First-principles data

Sc4FeAl3 (P4/mmm), +1.6% biaxial strain in the (001) plane
functional: r2SCAN meta-GGA
relative change in the (001) interplanar spacing: -2.111 %

AgHF2 (P6_3/mmc), ε_biax = +0.8% in the (0001) plane
functional: DFT (PBEsol)
mean atomic volume: 13.9 Å^3/atom